DFT results

4H-silicon carbide in P63mc, nearest-neighbor N_{C}–C_{Si} pair, lowest formation energy configuration for each q | DD-r2SCAN (remark: not checked against measurements) | relaxation volume for q = -1, EF at the VBM: -7.0 Å³ | relaxation volume (charge state -1, electron reservoir at the CBM): -7.4 Å³ | rate of change of the formation energy with equibiaxial tensile strain in (001), charge -1, Fermi level at the top of the valence band: 140 meV/% | minimum ∂E_form/∂ε over orientations, uniaxial tension along [100] with lateral relaxation, charge state -1, Fermi level at Ev: -8 meV/% | maximum strain derivative of the defect formation energy over orientations, uniaxial tension along [100], charge state -1, Fermi level at the VBM: 183 meV/%
alpha-Al2O3 in R-3c, S on O's site next to a vacancy of O, in the lowest form on its migration path | DFT-HSE06 (remark: a rival form or path lies close; not checked against measurements) | relaxation volume ΔV_rel of the 0 charge state: 12.4 Å³